Computed values

1. amorphous Al2O3 on an amorphous InGaZn4O7 substrate, Al atom (bonded to 4 O at 1.70 to 1.80 Å; 2.7 Å from the defect's centre; 1.4 Å into the amorphous InGaZn4O7 from the interface) at an O vacancy with added N (charge +2; spin moment 1 μB; 0.6 Å into the amorphous InGaZn4O7 from the interface) in a stack: HSE06 ΔSCF (remark: atoms' shifts narrowly missed their lab check; one small model of the interface; the mean of any spin-split line; includes a wider rearrangement of the stack; the frozen core made Al's shifts 12% off in test molecules) core-level Al 2p binding-energy shift (relative to the same atom without the defect) 0.48 eV
2. amorphous HfF4 model, ligand transfer F* + Ga(CH3)3 → CH3* + GaF(CH3)2, which hands CH3 to a top Hf atom (originally bonded to 6 F), A = 1.39 nm² per surface cell: ωB97M-V//r2SCAN+rVV10 (remark: r2SCAN+rVV10 missed its lab check on barriers; a higher saddle may lie on the way; one site of one small amorphous model) activation barrier (from the adsorbed state) 0.02 eV, transition-state energy (relative to the separated reactants) -0.88 eV, reverse barrier (from the adsorbed products) 0.05 eV
3. H_fcc/Ru(0001) at θ_H = 1, O atom (bonded to C and Si; one of 3 alike) of intact adsorbed (3-aminopropyl)triethoxysilane, adsorbate coverage of 0.63 per nm²: PBEsol ΔSCF on r2SCAN+rVV10 geometries (remark: not checked against measurements; at best metastable, as a reacted form is lower; the hole is probably overscreened in this small cell) core-level O 1s binding-energy shift (relative to O bonded to C and Si in gaseous APTES, after adding the adsorbate-free surface's work function) 0.36 eV
4. a-In-Ga-O (cation ratio In:Ga = 1:5), Ga atom (bonded to 5 O; 2.54 Å from the defect) at interstitial H (charge +1; as a hydroxyl; nearest metals Ga at 2.4 Å, Ga at 2.5 Å, Ga at 2.6 Å, Ga at 2.8 Å and Ga at 3.1 Å): LAK on r2SCAN geometries (remark: such values missed their lab check; a learned potential made the glass; includes a lasting rearrangement of the glass) quadrupole coupling C_Q of ⁷¹Ga -14.1 MHz